| compound | symmetry | system | theory | remark | result |
|---|---|---|---|---|---|
| HfO2/SiO2 on Si0.75Ge0.25(001) strained to Si | - | mean line of the regular O atoms inside the amorphous SiO2 on the channel's upper face in a stack | PBEsol ΔSCF on HSE06 geometries | one small model of the interface; the alloy is an ordered stand-in | binding energy E_b of oxygen 1s electrons from the top of the Si0.75Ge0.25 valence band, anchored to one experimental line 532.67 eV |
| freestanding HfO2 membrane with (100) faces and 6 cation layers, derived from the monoclinic P21/c polymorph | - | at +3% biaxial strain, bare | one-shot HSE06 on r²SCAN+rVV10 orbitals and geometries | this method missed its lab check; the k-mesh can miss a band edge | E_vac − E_VBM(bulk) averaged over both surfaces 8.66 eV |
| amorphous Si2N2O functionalized with NH2 at 1.7/nm², OH at 3.4/nm² and NH at 3.4/nm² | - | reaction O-H* + Hf(NMe2)4 → O-Hf(NMe2)3* + HNMe2 (with further changes of bonds; Hf(NMe2)4 = tetrakis(dimethylamido)hafnium), 1.18 nm² cell | rev-vdW-DF2//r²SCAN+rVV10 | r2SCAN+rVV10 missed its lab check on barriers; crowded by its periodic images; its edge-sharing tetrahedra may be unusually reactive; one patch of a glass that a learned potential made; the adsorbed molecule has a nearly broken bond; the slab has a lower form | transition-state energy relative to the adsorbed state -0.03 eV |
| a-Ga-Zn-O (cation ratio Ga:Zn = 1:2) | - | Ga atom (with a share of the trapped electrons; neighbours O at 1.82, 1.89 and 1.89 Å; nearest metal Ga at 2.52 Å; 1.57 Å from the defect) at an O vacancy (charge 0; the missing O was bonded to 2 Ga and 1 Zn; nearest metals Ga at 1.5 Å, Ga at 1.6 Å, Zn at 2.0 Å, Zn at 2.7 Å and Zn at 3.6 Å) | LAK on r²SCAN geometries | such values missed their lab check; a learned potential made the glass | ⁷¹Ga quadrupole coupling constant (C_Q) -14.1 MHz; EFG asymmetry parameter η 0.71 |
| InGaZnO4 (amorphous) | - | O atom (neighbours Ga at 1.90 Å (which has 4 O), Zn at 2.14 Å (4 O), In at 2.18 Å (4 O), Zn at 2.22 Å (4 O); 2.51 Å from the defect) at an O vacancy (charge +2; the missing O was bonded to 1 Ga and 3 Zn; nearest metals Zn at 2.1 Å, Zn at 2.1 Å, Ga at 2.1 Å, Zn at 2.3 Å and Ga at 3.1 Å), 1 eV broadening, energy scale calibrated to ZnO's measured peak | r²SCAN with a full core hole | not checked against measurements; a learned potential made the glass | O K-edge absorption intensity at the top of peak 1 of 3 (as a cross section) 1.25 Mb; O K-edge XAS peak cross-section (peak 2 of 3) 0.89 Mb; O K-edge NEXAFS cross section at the 3rd of 3 maxima 0.45 Mb |
| polar orthorhombic (Pca21) Hf0.5Zr0.5O2 with Y on 12.5% of the cation sites, Ge on 6.25% of the cation sites and compensating vacancies on 3.12% of the O sites | - | stress-free, one quasi-random Hf13Zr13Y4Ge2O62 cell | DFT-LDA | not checked against measurements | B_VRH 195 GPa; G_H 84 GPa |
| orthorhombic Y3Os8B6 | Fmmm | r2SCAN structure, axes a < b < c | LAK + Boltzmann transport with a constant mean free path | the same calculation in r2SCAN missed its lab check | low-field Hall coefficient R_0 for H ∥ a at T = 295 K 3.71 ×10⁻¹⁰ m³/C; low-field ordinary Hall constant at 295 K for a field applied along the b direction (positive if hole-like) 6.72 ×10⁻¹⁰ m³/C; 295 K low-field ordinary Hall coefficient (B along c, electrons negative, holes positive) -2.55 ×10⁻¹⁰ m³/C; direction-averaged initial slope dρ_H/dB of the ordinary Hall resistivity at 295 K (negative if electron-like) 2.63 ×10⁻¹⁰ m³/C |
| AlB2-type HfB2 | P6/mmm | r2SCAN structure | GGA-PBEsol | - | ballistic-limit conductance per cross-sectional area, current crossing the (0001) plane 0.316 ×10¹⁵ S/m²; ballistic-limit conductance per cross-sectional area, current crossing the (10-10) plane 0.345 ×10¹⁵ S/m²; ballistic-limit conductance per cross-sectional area, current crossing the (11-20) plane 0.346 ×10¹⁵ S/m²; ballistic-limit conductance per cross-sectional area, current crossing the (10-11) plane 0.342 ×10¹⁵ S/m² |
| gaseous SiH2(NsBu2) | - | name: (di-sec-butylamido)dihydridosilicon | r²SCAN-D4//ωB97X-D3(BJ) | not checked against measurements | ionization energy without geometry relaxation 6.66 eV; adiabatic ionisation energy 6.04 eV; VEA 0.23 eV; electron affinity (adiabatic) 1.04 eV; vertical photodetachment energy of the anion 1.77 eV |
| tetragonal Ti2Ag | I4/mmm | r2SCAN structure | HSE06 hybrid DFT | - | ballistic-limit conductance per cross-sectional area, current crossing the (001) plane 0.562 ×10¹⁵ S/m²; ballistic-limit conductance per cross-sectional area, current crossing the (100) plane 0.406 ×10¹⁵ S/m²; ballistic-limit conductance per cross-sectional area, current crossing the (110) plane 0.430 ×10¹⁵ S/m²; ballistic-limit conductance per cross-sectional area, current crossing the (101) plane 0.420 ×10¹⁵ S/m²; ballistic-limit conductance per cross-sectional area, current crossing the (111) plane 0.443 ×10¹⁵ S/m² |
| Si | - | N_{i}–O_{i} pair, charge -1, atom: N with 3 Si at 1.72 to 1.76 Å, part of the defect | PBEsol ΔSCF on r²SCAN geometries | such values missed their lab check; one k-point can split like atoms by about 0.3 eV | ΔE_B(N 1s) relative to N_Si (q = -1) -0.36 eV |
| an adatom of H on free-standing monolayer 1T-ZrS2 | - | - | rev-vdW-DF2 | depends on the cell's size; the same atoms are lower as another defect; such values missed their lab check | E(-1/0) - E_VBM 1.69 eV; E_CBM - E(-1/0) -0.56 eV; Fermi-level position of the 0/-1 charge-state transition, with the vacuum level as zero -4.90 eV |